Simulation summary

formula & space group & functional & rigidity modulus [GPa] & modulus of elasticity [GPa] \\
\hline
Na2Pt3Sb & No. 166 & r2SCAN meta-GGA & 50 & 131 \\